Calculated properties

* LaPt<sub>2</sub>Ga (Cmcm, #63): DFT-PBE magnetization M 0.00 μB/atom